Simulation summary

With HSE06, we obtain for a complex of interstitial nitrogen and silicon incorporated on the aluminum sublattice (N_{i}–Si_{Al}) in wurtzite AlN (space group P63mc, #186) (charge +1, spin 1/2, about Cs symmetry, nucleus: N with 1 N at 1.35 Å and 3 Al at 1.88 to 1.96 Å, 1.35 Å from the atom with the most spin) an a_iso(¹⁴N) of 8.57 MHz, a ¹⁴N anisotropic hyperfine constant b (A∥ = a + 2b) of 18.3 MHz, a ¹⁴N nuclear quadrupole coupling constant of -4.43 MHz, a η of 0.53, a net spin within the atom's Voronoi cell of 0.326 electrons and an atomic s spin population ρ_s (PAW sphere) of 0.007 electrons.